Simulation summary

Co6Fe4NiPt [Fmm2, #42]; SevenNet-l3i5 (machine-learned potential); highest Γ-point phonon frequency of the simulation cell: 295.6 cm^-1
ilmenite-type MnNiO3 [R-3, #148], Co dopant on a Ni site, 1 in 8; DFT (PBEsol); computed HOMO-LUMO energy gap ΔEHL: 0.077 eV
BeZnO2 [I-42d, #122]; DFT (PBE); lattice parameter a: 4.301 Å; lattice parameter c: 8.017 Å
ZrTaSi4 [F222], (110) surface, 6.4 Å film; PET-OMat-S (machine-learned potential); specific surface energy: 2.10 J/m2
MgZn5O6 [Cm, #8]; AM05; computed maximum gap around the Fermi energy: 1.294 eV; computed HOMO-LUMO energy gap ΔEHL: 1.294 eV
AlBN2 [P3m1, #156], (11-20)-oriented surface, 5.7 Å film; DFT (PBEsol); electron affinity (EA): 2.79 eV
CoCu2 [C2/m, #12], (100)-oriented surface, 6.1 Å film; DFT (r2SCAN) (remark: doubtful: the run may have ended in a false, metastable or unconverged electronic or spin state); DOS within ~0.2 eV of EF: 1.027 states/eV per atom; electron spin polarization in an energy window around EF: -67.15 %; largest local spin magnetic moment μ_spin: 1.893 μ_B
Ga3AsP2 [Cmc2_1, #36]; DFT (PBEsol); V/N: 20.9 Å³/atom
Cu2CdTiS4 [I-42m, #121], (100)-oriented surface, 8.2 Å film; DFT (PBEsol); electron affinity (EA): 5.54 eV
Al (aluminum) [Fm-3m, #225], (110)-oriented surface, 8.5 Å film; DFT (r2SCAN) (remark: doubtful); DOS within ~0.2 eV of EF: 0.514 states/eV per atom
AuCu2 [P-3m1, #164], (11-20)-oriented surface, 5.4 Å film; EAM (force field); specific surface energy: 1.61 J/m2
Ti2Sn2S7Se [P3m1, #156], Bi dopant on a Sn site (site 2 of 2), 1 in 6; DFT (PBE) (remark: doubtful: it includes the strain energy of another functional's geometry); substitution energy: 1.34 eV
Cd2ZnSSe2 [I-4m2, #119], (100)-oriented surface, 8.4 Å film; DFT (LDA) (remark: doubtful: it includes the strain energy of another functional's geometry); specific surface energy: 0.47 J/m2
Ge3SSeTe [P3m1], Bi substituting for Ge (next to 3 S), 1 in 12; DFT (PBEsol); lattice parameter a: 3.997 Å; lattice parameter c: 10.02 Å; mean dopant–neighbour distance over the 3 closest atoms: 2.770 Å; relative change in mean atomic volume: 2.551 %
TaInSe2 [P-6m2, #187], (11-20)-oriented surface, 5.1 Å film; DFT (PBEsol) (remark: doubtful); DOS within ~0.2 eV of EF: 0.640 states/eV per atom
CsI3 [Pnma], (001) surface, 10.1 Å film; DFT (r2SCAN); electron affinity (EA): 4.00 eV
HfZrCN [P4/mmm, #123]; SevenNet-0 (machine-learned potential); V/N: 12.4 Å³/atom
cotunnite-type calcium hydride, Cu dopant on a Ca site, 1 in 8; DFT (r2SCAN); M_tot per cell: 0.999 μ_B; largest local spin magnetic moment μ_spin: 0.332 μ_B
LaYAl2O6 [P4/mmm, #123]; DFT (PBE); mixing enthalpy with respect to Pm-3m LaAlO3 and Pm-3m YAlO3: 4.084 meV atom⁻¹
SnO2, (010) film, about 12 Å thick; LAK; ionisation energy: 7.67 eV
Nb2WRuN3 [Imm2, #44], (100)-oriented surface, 4.2 Å film; DFT (PBEsol); specific surface energy: 1.67 J/m2
NaCl-type cerium monosulfide, (110)-oriented surface, 11.9 Å film; DFT (PBEsol); DOS within ~0.2 eV of EF: 2.951 states/eV per atom
Li3N-type sodium nitride, O dopant on a N site, 25% O; DFT (r2SCAN); lattice parameter a: 4.376 Å; lattice parameter c: 4.738 Å; mean dopant–neighbour distance over the 8 closest atoms: 2.490 Å; relative change in mean atomic volume: -0.946 %
B6P5N [P31m, #157]; DFT (PBE); enthalpy of formation: -0.43 eV atom⁻¹